Calculated properties

NbCo2NiSi5 (space group #156) (uniaxially strained by +1.5% along [1-100]) was studied in r2SCAN, where its unit cell dimension a equals 3.867 Å, its c lattice constant equals 9.488 Å, its density equals 5.594 g/cm³, its nearest-neighbor distance averaged over all atoms equals 2.317 Å, its shortest Si–neighbor distance in the first coordination shell equals 2.274 Å and its maximum first-shell bond length around silicon equals 2.802 Å. Ti4TaSi5 (space group #123) was studied in r2SCAN, where its density equals 5.845 g/cm³, its nearest-neighbor distance averaged over all atoms equals 2.718 Å, its unit cell dimension a equals 2.766 Å, its c lattice constant equals 19.04 Å and its Si-site bond length averaged over the 12 nearest neighbours equals 2.742 Å.